Simulation summary

* amorphous Ga2O3, Ga atom (bonded to 5 O; 2.53 Å from the defect) at interstitial H (charge -1; as a hydroxyl; nearest metals Ga at 2.4 Å, Ga at 2.5 Å, Ga at 2.7 Å, Ga at 3.3 Å and Ga at 3.3 Å): r2SCAN (remark: such values missed their lab check; a learned potential made the glass; metals trap two of the electrons; includes a lasting rearrangement of the glass) ⁷¹Ga QCC (C_Q) -16.7 MHz, asymmetry ηQ of the quadrupole coupling tensor 0.27
* amorphous Ga-Zn oxide (Ga:Zn = 5:1), Ga atom (bonded to 4 O; 3.82 Å from the defect) at interstitial H (charge -1; as H on metal; nearest metals Ga at 1.6 Å, Ga at 2.7 Å, Ga at 3.2 Å, Ga at 3.2 Å and Zn at 3.4 Å): r2SCAN (remark: such values missed their lab check; a learned potential made the glass; usually not the lowest form at this charge; includes a lasting rearrangement of the glass) ⁷¹Ga QCC (C_Q) 25.1 MHz, asymmetry ηQ of the quadrupole coupling tensor 0.39